1. LaSiTe$_{3}$ in P2$_{1}$/c, #14: r²SCAN+rVV10 shifted to the HSE06 gap refractive index at long wavelengths 3.03, electronic permittivity 9.16, refractive index at 589 nm 3.55, birefringence at long wavelengths 0.049, birefringence at 589 nm 0.049, onset of direct absorption at 1 per μm 2.25 eV